SevenNet-l3i5+D3(BJ) (machine-learned potential) gives Hf2N2O in C2/c a ΔE relative to the P2/c configuration of -27.53 meV/atom.